HSE06 run on In3P2 in R-3m, on the lattice of In3As2 finished: lowest zone-centre optic mode frequency (negative when imaginary) = 45.94 1/cm